Computed values

cubic palladium diarsenide (space group #205), Pt$_\text{Pd}$ center, 1 out of 8
functional: optB88-vdW
average DOS within approximately ±0.4 eV of the Fermi level: 0.276 states/eV per atom